Calculated properties

| Crystal | Case | Method | Remark | O 1s binding energy (referenced to the vacuum level of the adsorbate-free surface, calibrated to one measured line) [eV] | O 1s core-level shift with respect to the substrate line [eV] |
|---|---|---|---|---|---|
| hydroxyl-covered (0001) face of alpha-Al2O3 bearing 15.3 bridged OH groups per square nanometre | O atom (in a molecule with no bond to the surface; bonded to H and C; accepting 2 H bonds from O, donating an H bond to O) of intact adsorbed iPrOH, surface coverage 0.73 nm⁻² | PBEsol ΔSCF on r2SCAN+rVV10 geometries | - | 536.59 | 2.25 |
| clean anatase TiO2(101) | surface O atom (bonded to 2 Ti, and to Hf of the adsorbate; level with the adsorbate-free surface's top heavy atom; one of 2 alike) beside the adsorbed product of the step Hf(NMe2)4 → Hf(NMe2)3* + NMe2*, surface coverage 0.86 nm⁻² | PBEsol ΔSCF on r2SCAN+rVV10 geometries | its lab check passed, but had no case like this; the product may have lower forms | 535.71 | 0.04 |